Calculated properties

Crystal, Symmetry, Case, Functional, Result
Li₄H₁₆Sb₃PC₄O₁₂, "P1, triclinic", lattice fixed to that of Li₄H₁₆As₃PC₄O₁₂, HISS, calculated band gap 6.16 eV
WCrSi₄C₆, "P3m1, trigonal", -, HSE06, calculated band gap 0.00 eV
Zn₄S₃Se, "P-4m2, tetragonal", -, HSE06, calculated smallest direct gap 3.086 eV
ZnNi₅, "Cmmm, orthorhombic", "+3% strain along the [100] axis, no transverse cell relaxation", HSE06, magnetic moment 0.58 μB/atom